According to r²SCAN, orthorhombic ScGe in Cmcm has a resistivity × mean free path (ρλ) of 15.8 10⁻¹⁶ Ω m², a minimum ρλ over the transport axes of 7.4 10⁻¹⁶ Ω m², a product of bulk resistivity and mean free path along the least favourable axis of 50.1 10⁻¹⁶ Ω m² and a current spin polarisation (positive for majority spin) of 0.00 %.

At the r²SCAN level, rhombohedral LiMg₃Cu₈ in R3m shows a resistivity × mean free path (ρλ) of 11.9 10⁻¹⁶ Ω m², a minimum ρλ over the transport axes of 11.0 10⁻¹⁶ Ω m², a product of bulk resistivity and mean free path along the least favourable axis of 12.4 10⁻¹⁶ Ω m² and a current spin polarisation (positive for majority spin) of 0.00 %.

According to r²SCAN, FeCo2 in P4/mmm has a resistivity × mean free path (ρλ) of 7.7 10⁻¹⁶ Ω m², a minimum ρλ over the transport axes of 7.4 10⁻¹⁶ Ω m², a product of bulk resistivity and mean free path along the least favourable axis of 8.6 10⁻¹⁶ Ω m² and a current spin polarisation (positive for majority spin) of 70 %.

According to r²SCAN, tetragonal Hf₂Ge in I4/mcm has a resistivity × mean free path (ρλ) of 19.1 10⁻¹⁶ Ω m², a minimum ρλ over the transport axes of 11.0 10⁻¹⁶ Ω m², a product of bulk resistivity and mean free path along the least favourable axis of 30.2 10⁻¹⁶ Ω m² and a current spin polarisation (positive for majority spin) of 0.00 %.

At the r²SCAN level, tetragonal HoMn₂Ge₂ in I4/mmm shows a resistivity × mean free path (ρλ) of 36.3 10⁻¹⁶ Ω m², a minimum ρλ over the transport axes of 34.6 10⁻¹⁶ Ω m², a product of bulk resistivity and mean free path along the least favourable axis of 37.1 10⁻¹⁶ Ω m² and a current spin polarisation (positive for majority spin) of 0.00 %.

At the r2SCAN+rVV10 level, CaBi2 in Cmcm shows a resistivity × mean free path (ρλ) of 21.9 10⁻¹⁶ Ω m², a minimum ρλ over the transport axes of 14.6 10⁻¹⁶ Ω m², a product of bulk resistivity and mean free path along the least favourable axis of 87.1 10⁻¹⁶ Ω m² and a current spin polarisation (positive for majority spin) of 0.00 %.

According to PBEsol, tetragonal Pr₂PdGa₇ in P4̄m2 has a resistivity × mean free path (ρλ) of 21.6 10⁻¹⁶ Ω m², a minimum ρλ over the transport axes of 18.8 10⁻¹⁶ Ω m², a product of bulk resistivity and mean free path along the least favourable axis of 30.8 10⁻¹⁶ Ω m² and a current spin polarisation (positive for majority spin) of 0.00 %.

At the r²SCAN level, Mn2Fe3Al4 in P-3m1 shows a resistivity × mean free path (ρλ) of 11.8 10⁻¹⁶ Ω m², a minimum ρλ over the transport axes of 10.7 10⁻¹⁶ Ω m², a product of bulk resistivity and mean free path along the least favourable axis of 12.4 10⁻¹⁶ Ω m² and a current spin polarisation (positive for majority spin) of 77 %.

At the r²SCAN level, Sr3Ru2O7 in I4/mmm shows a resistivity × mean free path (ρλ) of 32.3 10⁻¹⁶ Ω m², a minimum ρλ over the transport axes of 21.7 10⁻¹⁶ Ω m² and a current spin polarisation (positive for majority spin) of -72 %.

At the r²SCAN level, orthorhombic Hf₃GaN in Cmcm shows a resistivity × mean free path (ρλ) of 14.9 10⁻¹⁶ Ω m², a minimum ρλ over the transport axes of 8.2 10⁻¹⁶ Ω m², a product of bulk resistivity and mean free path along the least favourable axis of 41.8 10⁻¹⁶ Ω m² and a current spin polarisation (positive for majority spin) of 0.00 %.

At the r²SCAN level, Fe13Ga3 in Amm2 shows a resistivity × mean free path (ρλ) of 14.2 10⁻¹⁶ Ω m², a minimum ρλ over the transport axes of 13.3 10⁻¹⁶ Ω m², a product of bulk resistivity and mean free path along the least favourable axis of 15.7 10⁻¹⁶ Ω m² and a current spin polarisation (positive for majority spin) of 85 %.

According to r2SCAN+rVV10, orthorhombic Ba₅Zn₆ in Cmmm has a resistivity × mean free path (ρλ) of 24.6 10⁻¹⁶ Ω m², a minimum ρλ over the transport axes of 15.7 10⁻¹⁶ Ω m², a product of bulk resistivity and mean free path along the least favourable axis of 48.1 10⁻¹⁶ Ω m² and a current spin polarisation (positive for majority spin) of 0.00 %.

According to r²SCAN, rhombohedral LiCu₆ in R3̄ has a resistivity × mean free path (ρλ) of 8.4 10⁻¹⁶ Ω m², a minimum ρλ over the transport axes of 8.4 10⁻¹⁶ Ω m², a product of bulk resistivity and mean free path along the least favourable axis of 8.5 10⁻¹⁶ Ω m² and a current spin polarisation (positive for majority spin) of 0.00 %.

According to r²SCAN, Ca2LaGa4 in Immm has a resistivity × mean free path (ρλ) of 25.3 10⁻¹⁶ Ω m², a minimum ρλ over the transport axes of 17.2 10⁻¹⁶ Ω m², a product of bulk resistivity and mean free path along the least favourable axis of 69.5 10⁻¹⁶ Ω m² and a current spin polarisation (positive for majority spin) of 0.00 %.

According to r²SCAN, orthorhombic Sc₂SbS in Pnma has a resistivity × mean free path (ρλ) of 35.0 10⁻¹⁶ Ω m², a minimum ρλ over the transport axes of 26.3 10⁻¹⁶ Ω m², a product of bulk resistivity and mean free path along the least favourable axis of 78.6 10⁻¹⁶ Ω m² and a current spin polarisation (positive for majority spin) of 0.00 %.

According to r2SCAN+rVV10, monoclinic Sc₅AsSe₅ in C2/m has a resistivity × mean free path (ρλ) of 23.6 10⁻¹⁶ Ω m², a minimum ρλ over the transport axes of 20.6 10⁻¹⁶ Ω m², a product of bulk resistivity and mean free path along the least favourable axis of 29.8 10⁻¹⁶ Ω m² and a current spin polarisation (positive for majority spin) of 0.00 %.

According to r²SCAN, ZrNbC2 in R-3m has a resistivity × mean free path (ρλ) of 10.9 10⁻¹⁶ Ω m², a minimum ρλ over the transport axes of 9.9 10⁻¹⁶ Ω m², a product of bulk resistivity and mean free path along the least favourable axis of 11.5 10⁻¹⁶ Ω m² and a current spin polarisation (positive for majority spin) of 0.00 %.

At the r²SCAN level, orthorhombic Hf₄InC₂ in Cmcm shows a resistivity × mean free path (ρλ) of 18.2 10⁻¹⁶ Ω m², a minimum ρλ over the transport axes of 11.4 10⁻¹⁶ Ω m², a product of bulk resistivity and mean free path along the least favourable axis of 26.5 10⁻¹⁶ Ω m² and a current spin polarisation (positive for majority spin) of 0.00 %.

At the r²SCAN level, NbV2B4 in Immm shows a resistivity × mean free path (ρλ) of 10.4 10⁻¹⁶ Ω m², a minimum ρλ over the transport axes of 8.5 10⁻¹⁶ Ω m², a product of bulk resistivity and mean free path along the least favourable axis of 11.8 10⁻¹⁶ Ω m² and a current spin polarisation (positive for majority spin) of 0.00 %.

At the r²SCAN level, ZnTi4N3 in P63/mmc shows a resistivity × mean free path (ρλ) of 14.8 10⁻¹⁶ Ω m², a minimum ρλ over the transport axes of 13.0 10⁻¹⁶ Ω m², a product of bulk resistivity and mean free path along the least favourable axis of 20.9 10⁻¹⁶ Ω m² and a current spin polarisation (positive for majority spin) of 0.00 %.

According to r2SCAN+rVV10, monoclinic SbTeSe₃ in P2₁/m has a resistivity × mean free path (ρλ) of 31.4 10⁻¹⁶ Ω m², a minimum ρλ over the transport axes of 21.6 10⁻¹⁶ Ω m², a product of bulk resistivity and mean free path along the least favourable axis of 113.2 10⁻¹⁶ Ω m² and a current spin polarisation (positive for majority spin) of 0.00 %.